Computed values

With DFT-r2SCAN, we obtain for C3Lu2N6 in R32 (ε_biax = +1.5% in the (10-10) plane) a static permittivity of 9.